PET-OMAD-S (machine-learned potential) gives an orthorhombic perovskite YGaO3(001) slab (7.9 Å film) a surface energy σ of 1.42 J m⁻².